Ti5Pd in P4/mmm, tetragonal
functional: PBEsol+SOC
electronic density of states near the Fermi level (within about 0.2 eV): 1.274 states/eV per atom

VRu2 in Immm, orthorhombic, lattice parameters set to VNi2 values
functional: DFT-PBEsol
electronic density of states near the Fermi level (within about 0.2 eV): 1.094 states/eV per atom
mean magnitude of the group velocity on the Fermi surface: 4.364 10⁵ m/s

Sc3Zr in Cmmm
functional: r2SCAN+rVV10
electronic density of states near the Fermi level (within about 0.2 eV): 1.657 states/eV per atom
mean magnitude of the group velocity on the Fermi surface: 2.017 10⁵ m/s

HfNb3CN3 in P3m1, trigonal
functional: DFT-r2SCAN
electronic density of states near the Fermi level (within about 0.2 eV): 0.395 states/eV per atom